1. SrCu2O3 (Cmmm), C substituting for O (6-fold site), 16.7% C: PBEsol+DMFT largest persistent d-electron local moment in the paramagnet 0.495 μ_B, largest unscreened (instantaneous) d-shell local moment 0.905 μ_B
2. SrRh2O6 (No. 162), neutral Sr interstitial, 27 atoms/cell: PBEsol+DMFT largest persistent d-electron local moment in the paramagnet 0.669 μ_B, largest unscreened (instantaneous) d-shell local moment 1.587 μ_B
3. Mn3Rh, (111) film, about 8 Å thick: PBEsol+DMFT largest persistent d-electron local moment in the paramagnet 1.102 μ_B, largest unscreened (instantaneous) d-shell local moment 2.422 μ_B, quasiparticle mass enhancement 1.978
4. FePt4Ni3 (P4mm): PBEsol+DMFT largest persistent d-electron local moment in the paramagnet 2.795 μ_B, largest unscreened (instantaneous) d-shell local moment 2.965 μ_B
5. GeS2 (No. 122), substitutional Cu impurity at the Ge site, substituted fraction x = 1/10: PBEsol+DMFT largest persistent d-electron local moment in the paramagnet 0.013 μ_B, largest unscreened (instantaneous) d-shell local moment 0.394 μ_B
6. Nb2S5 (No. 15): PBEsol+DMFT largest persistent d-electron local moment in the paramagnet 0.000 μ_B, largest unscreened (instantaneous) d-shell local moment 1.644 μ_B
7. full-Heusler MnRu2Sb, substitutional Fe impurity at the Mn site, substituted fraction x = 1/8: PBEsol+DMFT largest persistent d-electron local moment in the paramagnet 3.728 μ_B, largest unscreened (instantaneous) d-shell local moment 3.855 μ_B
8. TeO2 (No. 15), substitutional Fe impurity at the Te site, substituted fraction x = 1/8: PBEsol+DMFT largest persistent d-electron local moment in the paramagnet 3.849 μ_B, largest unscreened (instantaneous) d-shell local moment 3.963 μ_B